Computed values

Calculations on Fe2Ni3Pt in P4/mmm with HSE06 hybrid DFT (remark: doubtful: it relaxed to a cell whose proportions differ from the given one's by over 8%) yield a calculated bandgap of 0.00 eV.